First-principles data

HISS+SOC run on (010)-oriented AgBaSbSe3 surface (P21/m), 6.3 Å thick film (remark: doubtful: it includes the strain energy of another functional's geometry) finished: γ_surf = 0.47 J m-2
HSE12s+SOC run on Zr2PdH2 (I4/mmm), (100) surface, 9.5 Å film (remark: doubtful: it includes the strain energy of another functional's geometry) finished: γ_surf = 1.80 J m-2
WC run on (10-10)-oriented ordered LaPd2In0.5Al0.5 surface (P-3m1), 3.9 Å thick film (remark: doubtful: it includes the strain energy of another functional's geometry) finished: γ_surf = 1.56 J m-2
LDA run on (11-20)-oriented ordered In0.5Ga0.5F3 surface (R-3), 7.8 Å thick film (remark: doubtful: it includes the strain energy of another functional's geometry) finished: γ_surf = 0.91 J m-2
HSE06 run on (110)-oriented SnPdRhHf surface (F-43m), 6.9 Å thick film (remark: doubtful: it includes the strain energy of another functional's geometry) finished: γ_surf = 1.40 J m-2
PET-OMat-S (machine-learned potential) run on (110)-oriented In3Sr2Ba surface (P4/mmm), 8.6 Å thick film finished: γ_surf = 0.42 J m-2
r2SCAN run on (11-20)-oriented MoScC2 surface (P63/mmc), 7.8 Å thick film finished: γ_surf = 2.75 J m-2
SOGGA run on CuAl2Se4 (I-42m), (101) surface, 14.3 Å film finished: γ_surf = 0.64 J m-2